Simulation summary

At the DFT (LDA) level, a neutral Nb vacancy in ScNbSi (P4/nmm) (24-atom cell) (remark: doubtful: the average over energy may be far from the value at the Fermi level itself, and can even change the other way) shows a density of states N(E) averaged over approximately EF ± 0.4 eV of 0.829 states/eV per atom.